First-principles data

formula; symmetry; system; method; remark; result
the reaction N2H4* + Cl* → NH2NH* + HCl* on Ir(111) precovered with 7.8 Cl per nm²; -; 1.03 nm² cell; harmonic transition-state theory on rev-vdW-DF2; "this method missed its lab check on clean surfaces' barriers; the barrier may be too high, as the path starts above the reactants' lowest state; the layer rearranges into a higher form than its reference, and a lower one may exist; the search may have missed a lower arrangement of the layer"; log10 of the backward rate constant in s⁻¹ (300 °C, per site at unit coverages) 9.7
gaseous FeCpH(CO); -; name: carbonyl(cyclopentadienyl)hydridoiron; binary-encounter-Bethe (BEB) theory on G0W0 levels//ωB97X-D3(BJ); not checked against measurements; "peak total electron-impact ionization cross section 19.0 Å²; electron energy at the peak of the ionization cross section 82 eV"
β-Ga2O3; C2/m; Li on Ga's site next to Ti on Ga's site, charge 0, spin 1/2, on the Ga site with 4 O at a mean 1.84 Å and the Ga site with 6 O at a mean 2.00 Å, about C1 symmetry, nucleus: O with 2 Ga at 1.89 to 2.01 Å and 1 Li at 1.95 Å, with the most spin; PBEsol on HSE06 geometries; -; "isotropic ¹⁷O hyperfine coupling a -30.3 MHz; axial ¹⁷O hyperfine coupling b (A∥ = a + 2b) -91.2 MHz; quadrupole coupling eQVzz/h of ¹⁷O -7.31 MHz; net spin on the atom (in its Voronoi cell) 0.604 electrons"
Cu(P(CH3)3)(acac) adsorbed on Al-terminated θ-CuAl2(001) precovered with 1.6 acac per nm²; -; 1.83 nm² cell, acac: acetylacetonate; rev-vdW-DF2; "the surface itself rearranges; an adsorbed state may be short-lived; it may split as it lands"; "Cu-P bond length within the adsorbate 2.28 Å; longest C-P bond length within the adsorbate 1.84 Å"
reconstructed amorphous HfO2 with F; -; recoil ejection of F from the surface, kick along the outward normal to the F atom, which has 1 F-Hf bond to the surface and is outermost, 1.19 nm² cell at 0 K; RPBE on r²SCAN geometries; "not checked against measurements; a learned potential made the glass"; frozen-atom removal energy (to take neutral F far away with every atom frozen) 7.03 eV
clean surface of Al2O3 in the amorphous phase; -; "C atom (in C5H7O2; bonded to H and 2 C) of reacted acetylacetone (enol) (split into C5H7O2 (on Al) and H (on O)), coverage 0.90 per nm²"; r²SCAN+rVV10; "one small patch, and a learned potential made the glass; other products may be lower"; "bond length C-H 1.08 Å; shortest bond length C-C 1.39 Å; longest bond length C-C 1.40 Å; height above the adsorbate-free surface's top heavy atom 2.3 Å"
cubic AsGa; -; antisite Ga on the As sublattice adjacent to a B atom occupying a Ga lattice site, charge +1, spin 1/2, about Cs symmetry, nucleus: Ga with 3 As at 2.44 to 2.47 Å and 1 Ga at 2.57 Å, 2.57 Å from the atom with the most spin, mean of 2 alike; DD-PBE0 on HSE06 geometries; "probably depends on the cell's size; the isotropic part lacks core polarization"; "isotropic ⁶⁹Ga hyperfine coupling a 242 MHz; axial ⁶⁹Ga hyperfine coupling b (A∥ = a + 2b) 36.6 MHz"
an extra Sn atom in hydrogenated amorphous carbon (a-C:H) with 36% H; -; charge 0, mean over cells' lowest sites; r²SCAN+rVV10 on r²SCAN geometries; "not checked against measurements; the glass is a bond-switching model"; "solution energy (against bulk Sn) 1.32 eV; solution energy (against a free Sn atom) -2.07 eV"
m-Hf0.5Zr0.5O2 (-111) slab in vacuum (P21/c, 6 cation layers); -; Hf and Zr in alternate planes, bare, doped with 2 Y for Hf and 1 O vacancy per 44 Å² cell, dopants in the outermost cation layer; r²SCAN+rVV10; not checked against measurements; "mean change on doping in the bond vectors of cation layer 1 (counted from the face near the dopants) 0.45 Å; mean change on doping in the bond vectors of cation layer 2 (counted from the face near the dopants) 0.08 Å; mean change on doping in the bond vectors of cation layer 3 (counted from the face near the dopants) 0.02 Å; mean change on doping in the bond vectors of cation layer 4 (counted from the face near the dopants) 0.01 Å; mean change on doping in the bond vectors of cation layer 5 (counted from the face near the dopants) 0.00 Å; mean change on doping in the bond vectors of cation layer 6 (counted from the face near the dopants) 0.00 Å"
Si(100)-(2×1):Cl with one Cl per dimer atom; -; "etch step (*Si)2(*SiCl)SiCl + Cl2(g) → (*Si)2SiCl2 + *SiCl2 (Cl2 breaking the Si-Si dimer bond; biaxially strained by +2%), 1.23 nm² cell"; r²SCAN+rVV10; its k-points omit Γ, so the gap may be too wide; "calculated gap of the thin slab with its surface states (before the step) 1.46 eV; calculated gap of the thin slab with its surface states (with the products adsorbed) 1.57 eV"
one Re atom on free-standing monolayer 1H-WS2 with two neighbouring empty S columns; -; at the transition state for passing through; r²SCAN+rVV10; -; "distance from the sheet's mid-plane 0.52 Å; Bader charge of Re 0.40 e; Hirshfeld moment of Re 0.33 μB; net spin moment 1 μB; shortest Re-S distance 2.40 Å; shortest Re-W distance 2.44 Å"
the gas-phase ligand exchange MoF5 + BCl3 → MoClF4 + BCl2F; -; -; PW6B95-D3(BJ)//ωB97X-D3(BJ); not checked against measurements; reaction enthalpy at 298 K -67.7 kJ/mol
Langmuir–Hinshelwood step NH3* + I* → NH2* + HI* on the (110) surface of Mo precovered with 6.2 I per nm²; -; 1.12 nm² cell; harmonic transition-state theory on rev-vdW-DF2; "this method missed its lab check on clean surfaces' barriers; the barrier may be too high, as the path starts above the reactants' lowest state"; "log10 of the forward rate constant in s⁻¹ (200 °C, per site at unit coverages) -5.5; log10 of the forward rate constant in s⁻¹ (300 °C, per site at unit coverages) -2.3; log10 of the forward rate constant in s⁻¹ (400 °C, per site at unit coverages) 0.0; log10 of the backward rate constant in s⁻¹ (300 °C, per site at unit coverages) 10.1"
Cu; Fm-3m; Ga impurity on the (111) surface, unreconstructed, with the B step (close-packed, with a triangular microfacet), on the vicinal (332) surface with terraces 11.7 Å wide, one Ga per 7.6 Å of step, with Ga in place of a top-layer Cu atom at the step's foot; PBEsol; converged only to about 0.04 eV; change in the work function from the clean surface's 0.05 eV
GaN:Mg,Hf (8.33 and 8.33 cat%, respectively), layered hexagonal structure with the layers fixed flat; -; clamped to the wurtzite phase's (0001) plane at +2% biaxial strain, one quasi-random Ga40Mg4Hf4N48 cell; LDA; not checked against measurements; energy relative to the wurtzite film 338.1 meV per formula unit
single W atom adsorbed at the B step edge (triangular microfacet) of Mg(0001); -; -; RPBE; "the adatom is metastable, as it's lower once it enters or rearranges the surface; functionals disagree on its spin"; energy at the step's foot relative to the terrace -1.014 eV